First-principles data

r2SCAN gives La3Fe (space group #63) a minimum La–Fe interatomic distance of 2.97 angstrom.
r2SCAN gives Y2CuGe (space group Amm2) a minimum Cu–Ge interatomic distance of 2.60 angstrom, a minimum Y–Cu interatomic distance of 2.98 angstrom and a minimum Y–Ge interatomic distance of 2.98 angstrom.
r2SCAN gives CaCuGe2O6 (space group #15) a minimum Ge–O interatomic distance of 1.74 angstrom, a minimum Cu–O interatomic distance of 1.87 angstrom and a minimum Ca–O interatomic distance of 2.28 angstrom.
r2SCAN predicts that Sr6MgSi2 (space group #71) has a nearest-neighbour spacing d(Si–Si) of 2.47 angstrom, a minimum Sr–Si interatomic distance of 3.22 angstrom and a minimum Sr–Mg interatomic distance of 3.52 angstrom.
r2SCAN gives Cm6HfO12 (space group R-3) a minimum Hf–O interatomic distance of 2.10 angstrom and a shortest Cm–O bond length of 2.25 angstrom.
r2SCAN gives TiZnAl (space group P-6m2) a minimum Zn–Al interatomic distance of 2.45 angstrom and a minimum Ti–Zn interatomic distance of 2.86 angstrom.
r2SCAN gives TaW7 (space group #229) a minimum Ta–W interatomic distance of 2.75 angstrom and a nearest-neighbour spacing d(W–W) of 2.75 angstrom.
r2SCAN gives Ca3Pd9AuB2 (space group #164) a minimum Pd–B interatomic distance of 2.03 angstrom, a minimum Pd–Au interatomic distance of 2.69 angstrom and a minimum Ca–Pd interatomic distance of 2.88 angstrom.
r²SCAN+U gives RbCaCeCl6 (space group #163) a minimum Ca–Cl interatomic distance of 2.74 angstrom, a minimum Ce–Cl interatomic distance of 2.77 angstrom and a minimum Rb–Cl interatomic distance of 3.32 angstrom.
r2SCAN gives SrAg3Au8 (space group R3m) a nearest-neighbour spacing d(Au–Au) of 2.73 angstrom, a nearest-neighbour spacing d(Ag–Ag) of 2.95 angstrom, a minimum Ag–Au interatomic distance of 3.00 angstrom and a minimum Sr–Au interatomic distance of 3.23 angstrom.
r2SCAN predicts that Ca2Pd3Cu (space group #166) has a minimum Pd–Cu interatomic distance of 2.62 angstrom and a minimum Ca–Pd interatomic distance of 3.02 angstrom.
r2SCAN predicts that V3Mn4Ge (space group #47) has a minimum V–Mn interatomic distance of 2.57 angstrom and a minimum Mn–Ge interatomic distance of 2.61 angstrom.